Simulation summary

Within DFT-LDA, monoclinic BaH8PdPtSr (Cm, No. 8) (remark: doubtful: it includes the strain energy of another functional's geometry) is found to have an energy of mixing from Ba2PdPtH8 and Sr2PdPtH8 in the C2/m structure of 1.825 meV/atom.